Simulation summary

[HSE06] RbCaIBr2 [P4mm]: theoretical band gap = 5.09 eV
[HSE06] Cs3WCl7 [P4/mbm]: theoretical band gap = 1.40 eV
[r²SCAN] Ca4Pd5As5 [Cmcm]: theoretical band gap = 0.00 eV
[HSE06] SiO2 [P21/c]: theoretical band gap = 7.56 eV; vs measured: SiO2 (α-quartz, P3121): band gap = 8.9 eV
[r²SCAN] Ti6IrSe2 [P-62m]: theoretical band gap = 0.00 eV
[r²SCAN] MoNi [Cmcm]: theoretical band gap = 0.00 eV
[HSE06] PbMg(SO4)2 [C2/m]: theoretical band gap = 6.23 eV
[HSE06] Ba3ScTi2O8 [P-3m1]: theoretical band gap = 0.00 eV